r2SCAN+rVV10 gives RuTeS in P2₁/c, No. 14 a crystal density of 7.61 g/cm3, an energy above the lowest-energy combination of other phases of 83 meV atom⁻¹ and a cohesive energy of the solid of 4.58 eV atom⁻¹. r2SCAN+U+rVV10 gives a (111̄) slab of TaVO₅ in C2/c, No. 15 (remark: may be polar) a surface energy γ of 0.93 J m-2. r2SCAN+rVV10 predicts that interstitial Ag in Mg2GeTe4 in I-4 has a relaxation volume of one Ag interstitial of 30.9 Å^3 and an Ag-induced change in net cell magnetic moment (one atom added) of 0.00 μ_B. r2SCAN predicts that ordered Hf₀.₅Ti₂.₅Bi in P4/mmm, No. 123 has a cell volume per atom of 19.6 A^3/atom.